First-principles data

LaNiGe [P-6m2]
functional: optPBE-vdW
DOS near EF (about ±0.2 eV): 0.953 states/eV per atom
Fermi velocity averaged over the Fermi surface: 2.872 10⁵ m/s

Mg3Hf2ZrIr3In3 [Imm2]
functional: LDA
remark: doubtful: it includes the strain energy of another functional's geometry
formation energy per atom: -0.49 eV/atom